DFT results

Task: estimate the HSE result for an O vacancy with 2 N in place of 2 O beside it near the interface of amorphous HfO$_2$ on amorphous In$_2$O$_3$ (in the amorphous In$_2$O$_3$, 0.6 Å away from interface 1) (remark: one site in one model).
Answer: net spin moment (charge state +1) 1 μB and largest Hirshfeld spin of one atom, on N (charge state +1) 0.85 μB